First-principles data

With LAK ΔSCF on r2SCAN geometries, we obtain for an O atom (neighbours Zn at 2.04 Å (which has 5 O), In at 2.07 Å (4 O), In at 2.12 Å (5 O), Zn at 2.14 Å (5 O); 2.73 Å from the defect) at an O vacancy (charge 0; the missing O was bonded to 2 In and 1 Zn; nearest metals In at 1.7 Å, In at 2.2 Å, Zn at 2.4 Å, In at 3.0 Å and In at 3.1 Å) in amorphous In-Ga-Zn oxide (In:Ga:Zn = 2:1:3) (remark: not checked against measurements; a learned potential made the glass) an O 1s binding energy relative to the average for oxygen in the defect-free film of -0.19 eV. With r2SCAN ΔSCF, we obtain for an O atom (neighbours Zn at 1.97 Å (which has 4 O), In at 2.05 Å (4 O), In at 2.17 Å (6 O), Zn at 2.44 Å (5 O); 2.22 Å from the defect) at an O vacancy (charge +2; the missing O was bonded to 2 In, 1 Ga and 1 Zn; nearest metals Zn at 2.0 Å, Ga at 2.5 Å, In at 2.6 Å, In at 2.7 Å and Ga at 2.8 Å) in amorphous 2:1:2 indium-gallium-zinc oxide (remark: not checked against measurements; a learned potential made the glass; without the cell's charged background, about 0.2 eV higher per unit of positive charge) an O 1s binding energy relative to the average for oxygen in the defect-free film of -0.02 eV. With r2SCAN ΔSCF, we obtain for a hydroxyl's O at interstitial H (charge -1; with two electrons trapped on metals) in amorphous In-Zn-O with In:Zn = 1:5 (remark: a learned potential made the glass; without the cell's charged background, about 0.2 eV higher per unit of positive charge; most sites may ionize in a larger cell; some sites include a lasting rearrangement of the glass; most sites are probably less stable than at charge +1) a mean shift in O 1s core-electron binding energy (ΔCEBE) across 24 sites, measured from the oxygen average in the defect-free film of 1.11 eV, an O 1s core-level shift (CLS) from the mean O 1s BE of the defect-free film, minimum across 24 sites of 0.10 eV, a highest O 1s core-level shift among 24 sites, relative to the mean O 1s binding energy of the defect-free film of 1.89 eV, an O 1s core-level binding energy shift relative to the O average in the defect-free film, averaged over the 8 sites bonded to 1 In and 2 Zn of 1.25 eV, an O 1s core-level shift (CLS) averaged over the 3 sites with 2 Zn as bonded neighbours and referenced to the mean O binding energy in the defect-free film of 0.65 eV and an O 1s core-level shift (CLS) averaged over the 11 sites with 3 Zn as bonded neighbours and referenced to the mean O binding energy in the defect-free film of 1.20 eV. With r2SCAN ΔSCF, we obtain for an O atom (of a hydroxyl; neighbours Zn at 2.01 Å (which has 5 O), In at 2.16 Å (6 O); H at 0.971 Å; 0.97 Å from the defect) at interstitial H (charge -1; as a hydroxyl; nearest metals Zn at 2.2 Å, In at 2.5 Å, Zn at 2.5 Å, Zn at 2.6 Å and Zn at 2.7 Å) in amorphous In-Zn-O with In:Zn = 1:2 (remark: a learned potential made the glass; it may ionize in a larger cell; metals trap two of the electrons, and in HSE06 such forms are almost never as stable as charge +1; includes a lasting rearrangement of the glass; without the cell's charged background, about 0.2 eV higher per unit of positive charge) an O 1s binding energy relative to the average for oxygen in the defect-free film of 0.77 eV. Calculations on an O atom (bonded to 3 Al at 1.74 to 1.91 Å and 1 Zn at 2.05 Å; 2.4 Å from the defect's centre; 2.1 Å into the amorphous Al2O3 from the interface) at an O vacancy (charge 0; 0.1 Å into the amorphous Al2O3 from the interface) in a stack of amorphous Al2O3 on amorphous InGaZn4O7 with HSE06 ΔSCF (remark: atoms' shifts narrowly missed their lab check; one small model of the interface; includes a wider rearrangement of the stack) yield an EB(O 1s, with defect) − EB(O 1s, same atom without defect) of -0.52 eV. With r2SCAN ΔSCF on HSE06 geometries, we obtain for an O atom (bonded to 2 Si at 1.65 Å with an angle of 116°; bonded to the added Si; 1.6 Å into the amorphous SiO2 from the interface) at Si on C's site (charge 0; 0.2 Å into the amorphous SiO2 from the interface) in a stack of SiO₂ on a 4H-SiC(1-100) substrate (remark: atoms' shifts narrowly missed their lab check; one small model of the interface) an O 1s binding energy shift relative to the average inside the defect-free amorphous SiO₂ of -0.88 eV. Calculations on an O atom (bonded to 2 Ge at 1.74 to 1.76 Å with an angle of 151°; 3.0 Å from the defect's centre; 1.3 Å into the amorphous GeO2 from the interface) at an O vacancy (charge 0; 0.1 Å into the amorphous GeO2 from the interface) in a stack of GeO₂/Ge(001) interface with PBEsol ΔSCF on HSE06 geometries (remark: atoms' shifts narrowly missed their lab check; one small model of the interface) yield an O 1s binding energy shift relative to the average inside the defect-free amorphous GeO₂ of -0.69 eV, an initial-state component of the O 1s binding-energy shift, referenced to the average peak position inside the pristine a-GeO₂ of -0.12 eV and a final-state contribution to the O 1s core-level shift relative to the mean line inside defect-free amorphous GeO₂ of -0.57 eV. With PBEsol ΔSCF on r2SCAN+rVV10 geometries, we obtain for a surface O atom (bonded to 4 La; 0.8 Å below the adsorbate-free surface's top heavy atom) beside intact adsorbed HfCl4 on bare hexagonal La₂O₃(0001) surface (coverage 0.83 per nm²) (remark: its lab check passed, but had no case like this; the substrate's O line converged slowly; a little less sure, as it converged slowly) a ΔEB(O 1s) relative to the substrate line of -0.11 eV. Calculations on an O atom (in O2; bonded to O, and to Ge of the surface; one of 2 alike) of reacted O2 (inserted into a surface Ge-Ge bond) on (2×1)-reconstructed Ge(100) surface with each dimer atom capped by one H (coverage 0.78 per nm²) with PBEsol ΔSCF on r2SCAN+rVV10 geometries (remark: not checked against measurements; other products may be lower; less sure, as electrons probably drifted into a level that the hole pulls down) yield an O 1s binding energy shift relative to O bonded to 2 H in gas-phase H₂O of -3.95 eV. With r2SCAN ΔSCF on HSE06 geometries, we obtain for an O atom (bonded to 3 Al at 1.77 to 1.92 Å; 3.2 Å from the defect's centre; 3.2 Å into the amorphous Al2O3 from the interface) at an O vacancy with added H (charge +1; 0.9 Å into the amorphous Al2O3 from the interface) in a stack of a-Al₂O₃ on (-201)-oriented β-Ga₂O₃ (remark: atoms' shifts narrowly missed their lab check; one small model of the interface; the glass has partly ordered) an EB(O 1s, with defect) − EB(O 1s, same atom without defect) of 0.64 eV. Calculations on an O atom (neighbours Ga at 1.86 Å (which has 4 O), Ga at 1.86 Å (4 O), In at 2.19 Å (5 O); 3.72 Å from the defect) at an O vacancy (charge 0; the missing O was bonded to 1 In and 2 Ga; nearest metals Ga at 1.6 Å, In at 1.7 Å, Ga at 1.9 Å, Ga at 3.0 Å and Ga at 3.4 Å) in amorphous In-Ga-O with In:Ga = 1:2 with LAK ΔSCF on r2SCAN geometries (remark: not checked against measurements; a learned potential made the glass) yield an O 1s binding energy relative to the average for oxygen in the defect-free film of 0.30 eV. Calculations on an O atom (bonded to 3 Al at 1.84 to 1.86 Å; 2.7 Å from the defect's centre; 5.0 Å into the amorphous Al2O3 from the interface at the Ga face (0001) of Al0.25Ga0.75N) at an O vacancy (charge +2; 3.6 Å into the amorphous Al2O3 from the interface at the Ga face (0001) of Al0.25Ga0.75N) in a stack of Al₂O₃ on (0001)-oriented Al₀.₂₅Ga₀.₇₅N with PBEsol ΔSCF on HSE06 geometries (remark: atoms' shifts narrowly missed their lab check; one small model of the interface; the glass has partly ordered; includes a wider rearrangement of the stack) yield an O 1s binding energy shift relative to the average inside the defect-free amorphous Al₂O₃ of 0.92 eV, an initial-state component of the O 1s binding-energy shift, referenced to the average peak position inside the pristine a-Al₂O₃ of 0.95 eV and a final-state contribution to the O 1s core-level shift relative to the mean line inside defect-free amorphous Al₂O₃ of -0.03 eV. With PBEsol ΔSCF on r2SCAN geometries, we obtain for an O atom (bonded to 2 Al at 1.70 to 1.72 Å with an angle of 142°; 3.1 Å from the defect's centre; 2.7 Å into the amorphous Al2O3 from the electrode's outer plane) at Si on Mo's site (0.3 Å into the electrode from the electrode's outer plane) in a stack of amorphous Al2O3 between Mo(110) electrodes with 6.2 more O per nm² (remark: atoms' shifts narrowly missed their lab check; one small model of the interface; the stack has a lower, rebuilt form; the shift's zero is unsure by a few tenths of an eV) an O 1s BE shift (reference: mean peak position in defect-free amorphous Al₂O₃, 3–5.5 Å from the metal) of -1.62 eV, an O 1s initial-state BE shift relative to the average for atoms between 3 and 5.5 Å from the metal in pristine amorphous Al₂O₃ of -1.37 eV and a final-state (screening) contribution to the O 1s binding-energy shift with respect to the mean peak position 3–5.5 Å from the metal in amorphous Al₂O₃ without the defect of -0.25 eV. Calculations on an added O atom (bonded to 1 Si at 1.62 Å and 1 Hf at 1.97 Å with an angle of 149°; 0.7 Å into the amorphous SiO2 from the interface) at interstitial O (charge 0; 0.7 Å into the amorphous SiO2 from the interface) in a stack of amorphous HfO2 on amorphous SiO2 with r2SCAN ΔSCF on HSE06 geometries (remark: atoms' shifts narrowly missed their lab check; one small model of the interface; includes a wider rearrangement of the stack; atoms move off their sites; includes this model's interface dipole) yield an O 1s binding energy shift relative to the average inside the defect-free amorphous HfO₂ of 0.62 eV. With r2SCAN ΔSCF, we obtain for a hydroxyl's O at interstitial H (charge -1; with two electrons trapped on metals) in glassy In₂O₃ (remark: a learned potential made the glass; without the cell's charged background, about 0.2 eV higher per unit of positive charge; most sites may ionize in a larger cell; some sites aren't minima in HSE06; most sites include a lasting rearrangement of the glass; most sites are probably less stable than at charge +1) a mean shift in O 1s core-electron binding energy (ΔCEBE) across 35 sites, measured from the oxygen average in the defect-free film of 1.23 eV, an O 1s core-level shift (CLS) from the mean O 1s BE of the defect-free film, minimum across 35 sites of 0.48 eV, a highest O 1s core-level shift among 35 sites, relative to the mean O 1s binding energy of the defect-free film of 1.96 eV, an O 1s core-level shift (CLS) averaged over the 4 sites with 2 In as bonded neighbours and referenced to the mean O binding energy in the defect-free film of 1.19 eV and an O 1s core-level shift (CLS) averaged over the 30 sites with 3 In as bonded neighbours and referenced to the mean O binding energy in the defect-free film of 1.24 eV. Calculations on an O atom (of a hydroxyl; neighbours Ga at 2.12 Å (which has 5 O), In at 2.15 Å (5 O), In at 2.27 Å (6 O); H at 0.975 Å; 0.97 Å from the defect) at interstitial H (charge -1; as a hydroxyl; nearest metals In at 2.4 Å, Ga at 2.5 Å, In at 2.8 Å, In at 2.8 Å and In at 3.2 Å) in amorphous In-Ga-Zn oxide (In:Ga:Zn = 2:1:1) with r2SCAN ΔSCF (remark: a learned potential made the glass; it may ionize in a larger cell; metals trap two of the electrons, and in HSE06 such forms are almost never as stable as charge +1; includes a lasting rearrangement of the glass; without the cell's charged background, about 0.2 eV higher per unit of positive charge) yield an O 1s binding energy relative to the average for oxygen in the defect-free film of 1.49 eV. Calculations on an O atom (neighbours Ga at 1.82 Å (which has 4 O), Zn at 1.95 Å (4 O), Ga at 1.98 Å (5 O)) in amorphous 3:2:1 indium-gallium-zinc oxide (defect-free, quenched sample 6) with HSE06 ΔSCF on r2SCAN geometries (remark: not checked against measurements; a learned potential made the glass) yield an O 1s binding energy relative to the average for oxygen in the defect-free film of 0.15 eV. Calculations on an O atom (bonded to 3 Al at 1.79 to 1.86 Å; 2.5 Å from the defect's centre; 4.6 Å into the amorphous Al2O3 from the interface) at an O vacancy (charge 0; 3.3 Å into the amorphous Al2O3 from the interface) in a stack of a-Al₂O₃-coated a-In₃GaZn₂O₈ with HSE06 ΔSCF (remark: atoms' shifts narrowly missed their lab check; one small model of the interface) yield an EB(O 1s, with defect) − EB(O 1s, same atom without defect) of -0.26 eV. Calculations on an O atom (in HO2; bonded to O, and to Si of the surface) of the adsorbed product of the step NH2* + H2O2 → OOH* + NH3 on amorphous Si₂N₂O surface with NH₂, OH and NH densities of 1.7, 3.4 and 3.4 nm⁻², respectively (coverage 0.85 per nm²) with HSE06 ΔSCF on r2SCAN+rVV10 geometries (remark: not checked against measurements; one small patch, and a learned potential made the glass; the surface is metastable, as it has a lower form; the product may have lower forms; less sure, as electrons probably drifted into a level that the hole pulls down) yield an O 1s binding energy shift relative to the O atom bonded to H and O in gas-phase H₂O₂ of -2.52 eV. With LAK ΔSCF on r2SCAN geometries, we obtain for an O atom (neighbours Ga at 1.89 Å (which has 4 O), Ga at 1.92 Å (4 O), Ga at 1.96 Å (4 O); H at 2.20 Å; 1.86 Å from the defect) at an O vacancy holding one H (charge +1; as H on metal; the missing O was bonded to 3 Ga; nearest metals Ga at 1.8 Å, Ga at 1.9 Å, Ga at 2.2 Å, Ga at 3.6 Å and Ga at 3.8 Å) in amorphous In-Ga oxide (In:Ga = 1:5) (remark: not checked against measurements; a learned potential made the glass; without the cell's charged background, about 0.2 eV higher per unit of positive charge) an O 1s binding energy relative to the average for oxygen in the defect-free film of 0.26 eV. Calculations on an O atom (neighbours Ga at 1.91 Å (which has 4 O), Zn at 1.98 Å (4 O), In at 2.12 Å (6 O), In at 2.24 Å (5 O)) in amorphous 1:4:1 indium-gallium-zinc oxide (defect-free, quenched sample 7) with LAK ΔSCF on r2SCAN geometries (remark: not checked against measurements; a learned potential made the glass) yield an O 1s binding energy relative to the average for oxygen in the defect-free film of 0.40 eV. Calculations on an O atom (bonded to 1 Al at 1.81 Å and 2 Ga at 1.91 Å; 1.9 Å from the defect's centre; 0.3 Å into the amorphous Al2O3 from the interface) at a Ga dangling bond (backed by two As and one O) (charge 0; spin moment 1 μB; 0.5 Å into the GaAs from the interface) in a stack of Al₂O₃ on GaAs(001) with Ga termination with HSE06 ΔSCF (remark: atoms' shifts narrowly missed their lab check; one small model of the interface; the mean of any spin-split line) yield an EB(O 1s, with defect) − EB(O 1s, same atom without defect) of -0.19 eV. With PBEsol ΔSCF on r2SCAN+rVV10 geometries, we obtain for an O atom (bonded to C; O-C 1.17 Å; one of 6 alike) of intact adsorbed Co2(CO)8 on adsorbate-free Cu (111) facet (coverage 1.14 per nm²) (remark: not checked against measurements; at best metastable, as a reacted form is lower) a core-level O 1s binding-energy shift (relative to O bonded to C in gaseous Co2(CO)8, a weighted mean over 7 such atoms, after adding the adsorbate-free surface's work function) of -3.11 eV. Calculations on an O atom (neighbours Ga at 1.83 Å (which has 4 O), Zn at 1.95 Å (4 O), Zn at 1.98 Å (4 O); 2.85 Å from the defect) at an O vacancy with one H 3.9 Å away (charge -1; as H on metal; the missing O was bonded to 1 In, 2 Ga and 1 Zn; the metals nearest to the vacant site are Zn at 1.5 Å, Ga at 1.8 Å, Ga at 2.1 Å, Zn at 2.6 Å and In at 3.6 Å) in amorphous 2:3:1 indium-gallium-zinc oxide with HSE06 ΔSCF on r2SCAN geometries (remark: not checked against measurements; a learned potential made the glass; metals trap two of the electrons, and in HSE06 such forms are almost never as stable as charge +1; without the cell's charged background, about 0.2 eV higher per unit of positive charge) yield an O 1s binding energy relative to the average for oxygen in the defect-free film of -0.46 eV. With PBEsol ΔSCF on HSE06 geometries, we obtain for an O atom (bonded to 1 H at 0.97 Å, 1 Si at 1.69 Å and 1 Ga at 1.95 Å; bonded to the added H; 2.9 Å into the amorphous SiO2 from the interface at the N face (000-1) of GaN) at interstitial H (charge +1; 3.4 Å into the amorphous SiO2 from the interface at the N face (000-1) of GaN) in a stack of slab of GaN with SiO₂-covered polar faces (remark: atoms' shifts narrowly missed their lab check; one small model of the interface) an EB(O 1s, with defect) − EB(O 1s, same atom without defect) of 3.63 eV, an O 1s initial-state shift referenced to the same atom without the defect of 3.13 eV and a final-state (screening) contribution to the O 1s binding energy shift relative to the same atom in the defect-free structure of 0.50 eV. Calculations on an O atom (in CH3AlClO3; bonded to 2 O; accepting an H bond from O) of the adsorbed product of the step O-AlMeCl* + O3 → O-AlCl(OOOMe)* (earlier: AlMe2Cl monomer binds at O-H and loses Me as CH4) on hydroxylated α-Al2O3(0001), with 15.3 bridging OH per nm² (coverage 0.73 per nm²) with PBEsol ΔSCF on r2SCAN+rVV10 geometries (remark: not checked against measurements; the product may have lower forms; less sure, as electrons probably drifted into a level that the hole pulls down) yield an O 1s core-level shift relative to O bonded to 2 O in gas-phase O₃ of -8.49 eV. Calculations on an O atom (neighbours Zn at 2.02 Å (which has 4 O), In at 2.12 Å (5 O), In at 2.16 Å (5 O), Zn at 2.26 Å (4 O); 1.61 Å from the defect) at an O vacancy (charge +2; the missing O was bonded to 2 In and 2 Zn; nearest metals Zn at 2.1 Å, Zn at 2.2 Å, In at 2.3 Å, In at 2.8 Å and In at 3.3 Å) in amorphous In-Zn-O with In:Zn = 1:1 with r2SCAN ΔSCF (remark: not checked against measurements; a learned potential made the glass; without the cell's charged background, about 0.2 eV higher per unit of positive charge) yield an O 1s binding energy relative to the average for oxygen in the defect-free film of 0.97 eV. With PBEsol ΔSCF on r2SCAN geometries, we obtain for an O atom (bonded to 1 Si at 1.70 Å, 2 Hf at 2.19 to 2.28 Å and 1 Zr at 2.33 Å; bonded to the added Si; 4.4 Å into the orthorhombic Hf0.5Zr0.5O2 from the electrode's outer plane that the polarization points towards) at Si on Zr's site (3.5 Å into the orthorhombic Hf0.5Zr0.5O2 from the electrode's outer plane that the polarization points towards) in a stack of o-phase Hf₀.₅Zr₀.₅O₂ with W(001) top and bottom electrodes and 6.0 added O per nm² (remark: atoms' shifts narrowly missed their lab check; one small model of the interface; the stack has a lower, rebuilt form; atoms move off their sites; the shift's zero is unsure by a few tenths of an eV) an O 1s BE shift with respect to the mean pristine orthorhombic Hf₀.₅Zr₀.₅O₂ line between 3 and 5.5 Å from the metal of 1.63 eV, an initial-state part of the O 1s shift (relative to the mean line 3 to 5.5 Å from the metal in the orthorhombic Hf0.5Zr0.5O2 without the defect) of 1.14 eV and a final-state (screening) part of the O 1s shift (relative to the mean line 3 to 5.5 Å from the metal in the orthorhombic Hf0.5Zr0.5O2 without the defect) of 0.49 eV. Calculations on an O atom (bonded to 3 Hf at 2.02 to 2.07 Å; 5.0 Å from the defect's centre; 4.8 Å into the amorphous HfO2 from the other interface) at an O vacancy (charge 0; 4.2 Å into the amorphous HfO2 from the interface) in a stack of monolayer MoS₂ capped with amorphous HfO₂ with r2SCAN ΔSCF on HSE06+D3(BJ) geometries (remark: atoms' shifts narrowly missed their lab check; one small model of the interface) yield an EB(O 1s, with defect) − EB(O 1s, same atom without defect) of 0.01 eV. With r2SCAN ΔSCF, we obtain for an O atom (neighbours Zn at 1.92 Å (which has 4 O), In at 2.05 Å (5 O), In at 2.12 Å (5 O); 2.47 Å from the defect) at an O vacancy (charge +2; the missing O was bonded to 3 In; nearest metals In at 2.2 Å, In at 2.4 Å, In at 2.7 Å, Zn at 2.9 Å and In at 3.4 Å) in amorphous In-Zn-O with In:Zn = 5:1 (remark: not checked against measurements; a learned potential made the glass; without the cell's charged background, about 0.2 eV higher per unit of positive charge) an O 1s binding energy relative to the average for oxygen in the defect-free film of 0.35 eV. With LAK ΔSCF on r2SCAN geometries, we obtain for an O atom (neighbours Ga at 1.89 Å (which has 4 O), Ga at 1.91 Å (5 O), Ga at 2.05 Å (5 O); 2.55 Å from the defect) at an O vacancy (charge +2; the missing O was bonded to 3 Ga and 1 Zn; nearest metals Ga at 1.9 Å, Ga at 2.3 Å, Zn at 2.5 Å, Ga at 2.8 Å and Ga at 3.0 Å) in amorphous Ga-Zn-O with Ga:Zn = 5:1 (remark: not checked against measurements; a learned potential made the glass; includes a lasting rearrangement of the glass; without the cell's charged background, about 0.2 eV higher per unit of positive charge) an O 1s binding energy relative to the average for oxygen in the defect-free film of 0.58 eV. With r2SCAN ΔSCF on HSE06 geometries, we obtain for an O atom (bonded to 1 H at 0.97 Å, 1 Si at 1.68 Å and 1 Al at 2.01 Å; bonded to the added H; 0.5 Å into the amorphous SiO2 from the interface) at an O vacancy with added 2 H (charge +4; 1.4 Å into the amorphous Al2O3 from the interface) in a stack of a-Al₂O₃-coated a-SiO₂ (remark: atoms' shifts narrowly missed their lab check; one small model of the interface; includes a wider rearrangement of the stack; an unsure alignment; the passivant doesn't stay bonded at the defect; includes this model's interface dipole) an O 1s binding energy shift relative to the average inside the defect-free amorphous Al₂O₃ of 4.14 eV.